DFT results

Formula, Case, Method, Remark, ΔHr at 298 K [eV]
reaction TiCpCl3(g) + 3/2 [AlCl3]2(g) + 9/2 H2(g) → TiAl(s) + AlCp(g) + AlCl3(g) + 9 HCl(g), -, CCSD(T) with measured sublimation enthalpies and rev-vdW-DF2's formation energy of the solid, -, 12.73
the reaction Ir(MeCp)(cod)(g) + 5 HCHO(g) → Ir(s) + 19/6 cyclo[C(CH2)CHCHCHCH](g) + 5 H2O(g), "cod: 1,5-cyclooctadiene", ωB97M-V with measured sublimation enthalpies, this method missed its lab check, -1.34
balanced reaction Mo(PF3)6(g) + 18 HCHO(g) ⟶ Mo(s) + 18 HF(g) + 6 PH3(g) + 18 CO(g), -, ωB97M-V with measured sublimation enthalpies, this method missed its lab check, 11.72
reaction Ru(CH2CHCHCH2)(PhEt)(g) + 24 N2O(g) → Ru(s) + 12 CO2(g) + 8 H2(g) + 24 N2(g), PhEt: ethylbenzene, CCSD(T) with measured sublimation enthalpies, -, -72.18
reaction 3 Ir(acac)3(g) + 5/3 Si3H8(g) → Ir3Si5(s) + 9/2 CH3CHCH2(g) + 9 CH2CO(g) + 9/2 C2H4(g) + 9/2 CO2(g) + 20/3 H2(g), acac: acetylacetonate, ωB97M(2) with measured sublimation enthalpies and rev-vdW-DF2's formation energy of the solid, the same calculation in ωB97M-V missed its lab check, 9.12
reaction RuH2(PF3)4(g) + Al(CH3)3(g) → RuAl(s) + 4 PF3(g) + 1/2 C2H6(g) + 2 CH4(g), -, CCSD(T) with measured sublimation enthalpies and rev-vdW-DF2's formation energy of the solid, -, -0.37
reaction Ni(iPr-dad)2(g) + 1/3 Si3H8(g) → NiSi(s) + 10/3 CH3CHCH2(g) + 2 CH3CN(g) + 2 HCN(g) + 10/3 H2(g), "iPr-dad: 1,4-diisopropyl-1,4-diazabutadiene", ωB97M(2) with measured sublimation enthalpies and rev-vdW-DF2's formation energy of the solid, the same calculation in ωB97M-V missed its lab check, 3.85
reaction Rh(EtCp)(cod)(g) + 67/2 N2O(g) → Rh(s) + 15 CO2(g) + 7 H2(g) + 67/2 N2(g) + 7/2 H2O(g), "cod: 1,5-cyclooctadiene", CCSD(T) with measured sublimation enthalpies, -, -101.09
net ALD reaction Ni(CH2CHCH2)2(g) + 2 SiH4(g) → NiSi2(s) + 6 H2(g) + 3 C2H2(g), -, ωB97M(2) with measured sublimation enthalpies and rev-vdW-DF2's formation energy of the solid, the same calculation in ωB97M-V missed its lab check, 5.02
the reaction Cu(P(CH3)3)Cp(g) + 3 AlH3(N(CH3)3)(g) → CuAl2(s) + AlCp(g) + 3 N(CH3)3(g) + P(CH3)3(g) + 9/2 H2(g), -, ωB97M(2) with measured sublimation enthalpies and rev-vdW-DF2's formation energy of the solid, the same calculation in ωB97M-V missed its lab check, 0.88
reaction Co(iPr-amd)2(g) + 3/2 Al(CH3)2Cl(g) → CoAl(s) + 1/2 AlCl3(g) + 17/6 CH3CHCH2(g) + 2 CH3CN(g) + 2 HCN(g) + 9/2 CH4(g), "iPr-amd: N,N'-diisopropylacetamidinate", ωB97M-V with measured sublimation enthalpies and rev-vdW-DF2's formation energy of the solid, this method missed its lab check, 2.66
net reaction RhH(PF3)4(g) + AlH(CH3)2(g) = RhAl(s) + 4PF3(g) + 2CH4(g), -, ωB97M(2) with measured sublimation enthalpies and rev-vdW-DF2's formation energy of the solid, the same calculation in ωB97M-V missed its lab check, -1.58
reaction 3 Rh(C2H4)2Cp(g) + 2 Si2H6(g) → Rh3Si4(s) + 3 CpH(g) + 6 C2H4(g) + 9/2 H2(g), -, ωB97M(2) with measured sublimation enthalpies and rev-vdW-DF2's formation energy of the solid, the same calculation in ωB97M-V missed its lab check, -4.63
TiSi2(s) growth from the gas-phase reactants TiBr4 + 2 SiCl4 + 6 H2 with 4 HBr and 8 HCl as gaseous by-products, -, CCSD(T) with measured sublimation enthalpies and rev-vdW-DF2's formation energy of the solid, -, 8.39
reaction Ta((CH3)3CN)(N(CH3)2)3(g) + 2/3 Si3H8(g) → TaSi2(s) + CH3C(CH2)CH3(g) + 2 CH3NCH2(g) + 2 HCN(g) + 37/6 H2(g), -, CCSD(T) with measured sublimation enthalpies and rev-vdW-DF2's formation energy of the solid, -, 4.79
NbCl5(g) + 13/4 SiH3N(CH3)2(g) → NbSi2(s) + 5/4 SiCl4(g) + 13/4 CH3NCH2(g) + 13/2 H2(g), -, ωB97M(2) with measured sublimation enthalpies and rev-vdW-DF2's formation energy of the solid, the same calculation in ωB97M-V missed its lab check, 1.22